Calculated properties

Formula, Symmetry, Case, Functional, Remark, Result
YPd2Sn, Fm-3m, "(110) surface, 7.1 Å film", HISS, -, work function Φ 3.64 eV
YSc3Cu4, P4/mmm, "Ta substituting for Sc (site 3 of 3), 1 in 12", optPBE-vdW, doubtful: it includes the strain energy of another functional's geometry, substitution energy 1.39 eV
ScMnGe(001) surface, #139, film 13.4 angstroms in thickness, mBEEF, -, work function Φ 3.30 eV
alpha-cristobalite beryllium fluoride, #92, -, evGW0@r2SCAN, -, theoretical largest spacing between adjacent energy levels near the Fermi level 13.71 eV; theoretical energy gap between occupied and unoccupied states 13.71 eV
SrAu6Ga2, #12, "neutral antisite Au on the Sr sublattice, 36-atom cell, chemical potentials of the pure elements", DFT-r2SCAN, -, energy of formation 3.87 eV
MgPbSn4Se6, #10, "neutral Se monovacancy (site 4 of 4), 24-atom host supercell", HSE12s, -, theoretical largest spacing between adjacent energy levels near the Fermi level 0.260 eV; theoretical energy gap between occupied and unoccupied states 0.260 eV
Hf3TiV6Mo4, #8, -, DFT-HSE06, -, ΔEf 0.11 eV atom⁻¹
1T-niobium ditelluride, -, "Sn-for-Te substitution, 25% Sn-doped", optB86b-vdW, -, N(E) within ~0.4 eV of EF 0.605 states/eV per atom
ZrMo3S7Te, #156, "neutral Mo monovacancy (site 3 of 3), 36-atom host supercell", r2SCAN+D3(BJ), -, N(E) within ~0.4 eV of EF 0.295 states/eV per atom
LuFe2Si2(100) surface, #139, film 7.7 angstroms in thickness, DFT-HSE06, -, net magnetization 0.99 μB/atom
ZrPdAl5, #123, -, vdW-DF-cx, -, N(E) within ~0.4 eV of EF 0.392 states/eV per atom
La3Mn2Sb3O14, R-3m, -, PBEsol+DMFT, -, largest long-lived d-shell local moment in the paramagnetic state 4.854 μB; maximum short-time (τ = 0) d-shell moment 4.869 μB
Ti2NbB4, #71, -, r2SCAN+SOC, doubtful: it includes the strain energy of another functional's geometry, ΔEf -0.95 eV atom⁻¹
D022 NbAl3, I4/mmm, "Zn substituting for Nb, 1 in 9", DFT-r2SCAN, -, N(E) within ~0.4 eV of EF 0.200 states/eV per atom
CoAl6Si2, P31m, "In substituting for Si, 1 in 12", BLYP, doubtful: it includes the strain energy of another functional's geometry, substitution energy 0.59 eV
IrSiTe, P21/c, "(010) surface, 12.5 Å film", WC, doubtful: it includes the strain energy of another functional's geometry, γ_surf 1.60 J/m^2